DFT results

formula & space group & case & method & remark & result \\
\hline
Mn2Fe3Co & P3m1 & Zn substituting for Co, 1 in 6 & HISS & - & density of states within about 0.4 eV of the Fermi level 0.191 states/eV per atom; spin polarisation near the Fermi level -12.79 %; net spin moment of the cell 103.2 μB; largest spin moment on one atom 3.750 μB \\
Ca2HgBr6 & C2/m, monoclinic & two-dimensional crystal, 2-layer & HSE12s+SOC & - & electron affinity 4.62 eV \\
ZnTiSiO5 & Cc & In substituting for Zn, 1 in 4 & r2SCAN+D3(BJ)-ATM & - & net spin moment of the cell 1 μB; largest spin moment on one atom 0.506 μB \\
Mg3Ge2 (101) & P43212, tetragonal & film thickness 9.9 Å & r2SCAN meta-GGA & - & mean distance to the nearest neighbour 2.670 Å; distance between the film's outermost nuclei 8.564 Å; shortest distance between two atoms 2.506 Å \\
SrBiO2Br (010) & P21/m, monoclinic & film thickness 8.5 Å & HSE06 hybrid DFT & - & ionization potential 6.35 eV \\
TiCoAl4 & Amm2 & - & r2SCAN meta-GGA & - & volume 14.3 Å³ per atom \\
Mg3Y2Si3N8 & Pm, monoclinic & neutral native Y interstitial, simulation box of 32 atoms & BEEF-vdW & doubtful & net spin moment of the cell 0.000 μB; largest spin moment on one atom 0.000 μB \\
Zr10Si7 & P-31m, trigonal & neutral C interstitial defect, simulation box of 34 atoms & HSE06 hybrid DFT & - & density of states within about 0.4 eV of the Fermi level 0.475 states/eV per atom \\